DFT results

With r²SCAN, we obtain for a crystal of SnSe grown at anion share 1 and a temperature of 480 °C, with sodium doping of 10^17.5 per cm³ (remark: in holes, at the solubility limit) a log10 of the maximum achievable doping in cm⁻³ of 20.35.
Calculations on Ge grown at 840 °C and doped with Ga to 10^20.01 cm⁻³ with HSE (25% exact exchange in Si, 33% in Ge) defect energies with mass action (remark: in holes, at the solubility limit) yield a log10 of the maximum achievable doping in cm⁻³ of 20.67.